DFT results

Crystal  Space group  Case  Functional  Remark  Result
Mn3FePd4  P2/m  -  PBEsol+DMFT  -  maximum long-time d-shell magnetic moment in the paramagnetic phase 3.928 μ_B; largest instantaneous d-shell moment m<sub>inst</sub> 4.019 μ_B
Cd<sub>2</sub>Zn<sub>3</sub>S<sub>2</sub>Te<sub>3</sub>  No. 160  -1% isotropic strain within the (0001) plane  Stillinger-Weber (force field)  -  ΔE vs. the undeformed cell 2.184 meV/atom; mean biaxial stress (tension positive) -1.352 GPa
KHgTlCl<sub>6</sub>  No. 149  -  r2SCAN meta-GGA  -  B<sub>0</sub> 17 GPa
H<sub>3</sub>PS<sub>4</sub>  No. 8  -  HSE06+D3  -  calculated smallest direct gap 4.152 eV; direction-averaged hole mass m<sub>h</sub> (harmonic mean) 1.774 m_e
Tl<sub>4</sub>MnPbF<sub>12</sub>  No. 166  P = 6 GPa  vdW-DF-cx  -  effective mass of electrons 3.26 m_e
BeAg2SnSe4 (beryllium silver tin selenide)  I-42m  -  PET-MAD-S 1.6 (machine-learned potential)  -  cell volume per atom 24.5 Å³ per atom
SrHg<sub>2</sub>InBi  No. 12  +2% isotropic strain within the (010) plane  vdW-DF  doubtful  ΔE vs. the undeformed cell 3.173 meV/atom
W<sub>2</sub>Ru<sub>3</sub>Ni  No. 8  -  HSE06 hybrid DFT  -  calculated band gap 0.00 eV
Mo2CrRuN4  P-3m1  -  optB88-vdW  -  mean density of states in a window of roughly ±0.2 eV centred on E<sub>F</sub> 0.751 states/eV per atom
MgHgSe<sub>2</sub>  No. 160  -  DFT (PBEsol)  doubtful: the gap is so narrow that the bands may be inverted  direction-averaged hole mass m<sub>h</sub> (harmonic mean) 0.086 m_e
CoNi<sub>3</sub>SiGe  No. 187  -  RPA@r²SCAN  -  heat of formation -0.24 eV atom⁻¹
Ti<sub>3</sub>Nb<sub>3</sub>Pt<sub>2</sub>  No. 25  -  r²SCAN+SOC  -  mean density of states in a window of roughly ±0.2 eV centred on E<sub>F</sub> 0.620 states/eV per atom